Simulation summary

crystal & symmetry & case & method & remark & effective formation energy (stoichiometric crystal at 300 °C) [eV] \\
\hline
Al₃Lu & Pm-3m, no. 221 & Lu_Al-V_Al pair & PBEsol & the same calculation in r2SCAN missed its lab check on diffusion in compounds & 3.22 \\